1. Sc3Au4Zn (space group P4/mmm): DFT-r2SCAN colour CIELAB (L*) 77, colour CIELAB (a*) -1, colour CIELAB (b*) 8, colour CIELAB (C*) 8
2. PrMg2 (space group Fd-3m): DFT-r2SCAN colour CIELAB (L*) 78, colour CIELAB (a*) 0.00, colour CIELAB (b*) -2, colour CIELAB (C*) 2
3. Ba3Rh8B6 (space group Fmmm): DFT-r2SCAN colour CIELAB (L*) 73, colour CIELAB (a*) 2, colour CIELAB (b*) 4, colour CIELAB (C*) 5
4. Dy2MgSi2 (space group P4/mbm): DFT-r2SCAN colour CIELAB (L*) 75, colour CIELAB (a*) -2, colour CIELAB (b*) 0.00, colour CIELAB (C*) 2
5. Mg2ZnGa (space group Amm2): DFT-r2SCAN colour CIELAB (L*) 89, colour CIELAB (a*) 1, colour CIELAB (b*) -3, colour CIELAB (C*) 3
6. Y3Mg3PdCuAg (space group P-6): DFT-r2SCAN colour CIELAB (L*) 84, colour CIELAB (a*) -3, colour CIELAB (b*) 10, colour CIELAB (C*) 10
7. Pd3RhTe6 (space group R3): DFT-r2SCAN colour CIELAB (L*) 81, colour CIELAB (a*) -2, colour CIELAB (b*) 0.00, colour CIELAB (C*) 2
8. CaLaNiRh (space group Amm2): DFT-r2SCAN colour CIELAB (L*) 78, colour CIELAB (a*) 0.00, colour CIELAB (b*) -1, colour CIELAB (C*) 1
9. Sc4MgPd2Zn (space group R-3m): DFT-r2SCAN colour CIELAB (L*) 65, colour CIELAB (a*) 6, colour CIELAB (b*) -5, colour CIELAB (C*) 8
10. Ce2EuS2F4 (space group I4/mmm): DFT-r2SCAN colour CIELAB (L*) 45, colour CIELAB (a*) -1, colour CIELAB (b*) -6, colour CIELAB (C*) 6
11. La2BiSb (space group R-3m): r2SCAN+rVV10 colour CIELAB (L*) 67, colour CIELAB (a*) -1, colour CIELAB (b*) -2, colour CIELAB (C*) 2
12. NbS (space group Cm): DFT-r2SCAN colour CIELAB (L*) 76, colour CIELAB (a*) 1, colour CIELAB (b*) 1, colour CIELAB (C*) 1
13. TiPd8Cu2 (space group C2/m): DFT-r2SCAN colour CIELAB (L*) 86, colour CIELAB (a*) 2, colour CIELAB (b*) 3, colour CIELAB (C*) 3
14. Tm5NiPb3 (space group P63/mcm): DFT-r2SCAN colour CIELAB (L*) 74, colour CIELAB (a*) 5, colour CIELAB (b*) -4, colour CIELAB (C*) 6
15. CaMg4Au (space group Pmma): DFT-r2SCAN colour CIELAB (L*) 90, colour CIELAB (a*) 0.00, colour CIELAB (b*) -2, colour CIELAB (C*) 2
16. YZr (space group Cmcm): DFT-r2SCAN colour CIELAB (L*) 82, colour CIELAB (a*) -2, colour CIELAB (b*) 2, colour CIELAB (C*) 3
17. LaMgCu2Zn (space group I-4m2): DFT-r2SCAN colour CIELAB (L*) 84, colour CIELAB (a*) -6, colour CIELAB (b*) 11, colour CIELAB (C*) 13
18. SrPd2In2 (space group I4/mmm): DFT-r2SCAN colour CIELAB (L*) 86, colour CIELAB (a*) 0.00, colour CIELAB (b*) 20, colour CIELAB (C*) 20
19. Pd6InSn (space group P4/mmm): DFT-r2SCAN colour CIELAB (L*) 85, colour CIELAB (a*) 1, colour CIELAB (b*) 3, colour CIELAB (C*) 4
20. ZrCu3Al2 (space group P6/mmm): DFT-r2SCAN colour CIELAB (L*) 73, colour CIELAB (a*) 2, colour CIELAB (b*) 6, colour CIELAB (C*) 6
21. ordered Hf0.5Zr0.5Pd (space group P4/mmm): DFT-r2SCAN colour CIELAB (L*) 84, colour CIELAB (a*) -7, colour CIELAB (b*) 44, colour CIELAB (C*) 44
22. IrAuZn2 (space group P4/mmm): DFT-r2SCAN colour CIELAB (L*) 82, colour CIELAB (a*) -1, colour CIELAB (b*) 11, colour CIELAB (C*) 11
23. TaNbRhIr (space group I-4m2): DFT-r2SCAN colour CIELAB (L*) 80, colour CIELAB (a*) -2, colour CIELAB (b*) -4, colour CIELAB (C*) 4
24. NbPtSi (space group Pnma): DFT-r2SCAN colour CIELAB (L*) 77, colour CIELAB (a*) -2, colour CIELAB (b*) 4, colour CIELAB (C*) 4
25. Hf2Ni2Ag (space group P4/mbm): DFT-r2SCAN colour CIELAB (L*) 76, colour CIELAB (a*) 2, colour CIELAB (b*) 4, colour CIELAB (C*) 4
26. LaMgAl (space group P-62m): DFT-r2SCAN colour CIELAB (L*) 84, colour CIELAB (a*) 0.00, colour CIELAB (b*) 0.00, colour CIELAB (C*) 1
27. CaPd2Sb (space group R-3m): DFT-r2SCAN colour CIELAB (L*) 75, colour CIELAB (a*) 1, colour CIELAB (b*) 23, colour CIELAB (C*) 23
28. AuBi2Te (space group R-3m): r2SCAN+rVV10 colour CIELAB (L*) 93, colour CIELAB (a*) 1, colour CIELAB (b*) 1, colour CIELAB (C*) 2
29. NbFe4Al3 (space group P4/mmm): DFT-r2SCAN colour CIELAB (L*) 76, colour CIELAB (a*) -3, colour CIELAB (b*) 0.00, colour CIELAB (C*) 3
30. BaCaCu2Ga2 (space group P-3m1): DFT-r2SCAN colour CIELAB (L*) 86, colour CIELAB (a*) -6, colour CIELAB (b*) 9, colour CIELAB (C*) 10
31. Ca3Ni2Ga9 (space group Immm): DFT-r2SCAN colour CIELAB (L*) 80, colour CIELAB (a*) 1, colour CIELAB (b*) 2, colour CIELAB (C*) 3
32. ScPd6Cu (space group P4/mmm): DFT-r2SCAN colour CIELAB (L*) 79, colour CIELAB (a*) -3, colour CIELAB (b*) -7, colour CIELAB (C*) 8